First-principles data

When K3I2Br (space group P-3m1, #164) is calculated with r²SCAN + SOC, the valence-band spin-splitting energy is 0.00 meV, the VB spin-splitting coefficient α is 0.00 eV Å, the conduction band spin-splitting energy is 0.00 meV and the conduction-band spin-splitting constant α is 0.00 eV Å.
We ran r²SCAN + SOC on Ba2HCl2F (space group P4/nmm) and found that its valence-band spin-splitting energy is 0.00 meV, its VB spin-splitting coefficient α is 0.00 eV Å, its conduction band spin-splitting energy is 0.00 meV and its conduction-band spin-splitting constant α is 0.00 eV Å.
When C24H21F2NO3 (space group P1, #1) is calculated with r²SCAN + SOC, the valence-band spin-splitting energy is 0.00 meV and the conduction band spin-splitting energy is 0.00 meV.
We ran r²SCAN + SOC on Na3Sc3ZrS8 (space group R-3m, #166) and found that its valence-band spin-splitting energy is 0.00 meV, its VB spin-splitting coefficient α is 0.00 eV Å, its conduction band spin-splitting energy is 0.00 meV and its conduction-band spin-splitting constant α is 0.00 eV Å.
When Ag2SeS3 (space group Cc, #9) is calculated with r²SCAN + SOC, the valence-band spin-splitting energy is 6 meV, the VB spin-splitting coefficient α is 0.09 eV Å, the conduction band spin-splitting energy is 0.00 meV and the conduction-band spin-splitting constant α is 0.10 eV Å.
We ran r²SCAN + SOC on K2HgBrCl3 (space group R-3m, #166) and found that its valence-band spin-splitting energy is 0.00 meV, its VB spin-splitting coefficient α is 0.00 eV Å, its conduction band spin-splitting energy is 0.00 meV and its conduction-band spin-splitting constant α is 0.00 eV Å.
When V4Rh5As5 (space group I-4, #82) is calculated with r²SCAN + SOC, the valence-band spin-splitting energy is 0.00 meV, the VB spin-splitting coefficient α is 0.05 eV Å and the conduction band spin-splitting energy is 0.00 meV.
When K2SnAs2O6 (space group P-3m1, #164) is calculated with r²SCAN + SOC, the valence-band spin-splitting energy is 0.00 meV, the VB spin-splitting coefficient α is 0.00 eV Å, the conduction band spin-splitting energy is 0.00 meV and the conduction-band spin-splitting constant α is 0.00 eV Å.